First-principles data

cubic CaTe (100) with a monoclinic LuNbO4 (010) overlayer, coincidence cell 2 by r2SCAN+rVV10 -> work of separation W_sep 0.568 J/m2, minimum interfacial distance 2.32 angstrom, interfacial dipole 0.181 eV
hexagonal CdS (10-10) with a monoclinic XeF4 (100) overlayer by r2SCAN+rVV10 -> work of separation W_sep 0.440 J/m2, minimum interfacial distance 2.27 angstrom, interfacial dipole 0.607 eV
Fm-3m Ar(111) on Fd-3m Si(111), fit 4 by r2SCAN+rVV10 -> minimum interfacial distance 3.95 angstrom
tetragonal NbP (101) with a tetragonal Sn (101) overlayer by r2SCAN+rVV10 -> work of separation W_sep 1.95 J/m2, minimum interfacial distance 2.64 angstrom, work function of the film minus that of the substrate -0.439 eV
tetragonal ZrO2 (101) with a cubic PbTe (110) overlayer, coincidence cell 3 by r2SCAN+rVV10 -> work of separation W_sep 0.622 J/m2, minimum interfacial distance 2.37 angstrom, interfacial dipole -0.131 eV
spinel ZnAl2S4 (110) with a cubic BaSnO3 (110) overlayer by r2SCAN+rVV10 -> work of separation W_sep 1.23 J/m2, minimum interfacial distance 1.73 angstrom, interfacial dipole -0.898 eV
a-HfO2 with a Bi3Au metal gate by r2SCAN meta-GGA (remark: a learned potential made the glass; this method failed a lab check: effective work function on HfO₂) -> effective metal work function 4.35 eV
interface of β-Al0.25In0.25Ga1.5O3 with β-Al0.25Ga1.75O3 on a (010) β-Ga2O3 substrate by a dielectric-dependent hybrid with spin–orbit coupling -> CBM of the second layer relative to the first layer 0.233 eV, theoretical E_g(first layer) 5.02 eV, theoretical E_g(second layer) 5.24 eV
cubic Rb2S (111) with a fcc Al (111) overlayer by r2SCAN+rVV10 -> minimum interfacial distance 2.45 angstrom, interfacial dipole 3.70 eV
P4/nmm PrOBr(001) on Pn-3m Cu2O(110) by r2SCAN+rVV10 with HSE06 band edges (remark: 4f levels left out) -> VBM of the film relative to the substrate -3.55 eV, CBM of the film relative to the substrate -0.123 eV
Fm-3m Mg2Si(111) on P63mc ZnO(11-20) by r2SCAN+rVV10 -> work of separation W_sep 1.75 J/m2, minimum interfacial distance 1.93 angstrom, interfacial dipole -1.49 eV
fcc Cu (100) with an orthorhombic Co2Si (100) overlayer by r2SCAN+rVV10 -> work of separation W_sep 3.83 J/m2, minimum interfacial distance 2.34 angstrom, work function of the film minus that of the substrate -0.598 eV
Cmcm ZrSi2(021) on P63/mmc Tm(10-10) by r2SCAN+rVV10 -> work of separation W_sep 3.35 J/m2, minimum interfacial distance 2.76 angstrom, work function of the film minus that of the substrate 1.25 eV
tetragonal Ga2Te5 (100) with a TaN (10-10) [P-62m] overlayer by r2SCAN+rVV10 -> minimum interfacial distance 2.78 angstrom
SiO2 (110) [I-42d]/tetragonal Tb2O2Te (101) junction by r2SCAN+rVV10 with HSE06 band edges (remark: 4f levels left out) -> VBM of the film relative to the substrate -4.75 eV, CBM of the film relative to the substrate 1.32 eV
SiC (110) [F-43m]/tetragonal CdZnTe2 (112) [zincblende (110)] junction by r2SCAN+rVV10 with HSE06 band edges -> VBM of the film relative to the substrate -1.10 eV, CBM of the film relative to the substrate -0.408 eV